## scheelite-type barium molybdate, gap: HSE06, wavelength: 589, thickness: 500
r2SCAN+U with independent particles and HSE06's gap, at long wavelengths results
long-wave refractive index by independent particles: 1.93
long-wave birefringence by independent particles: 0.029

## Sr2TeF2 [P-3m1], gap: HSE06, wavelength: 589, thickness: 500
r2SCAN with independent particles and HSE06's gap, at long wavelengths results
long-wave refractive index by independent particles: 1.94
long-wave birefringence by independent particles: 0.054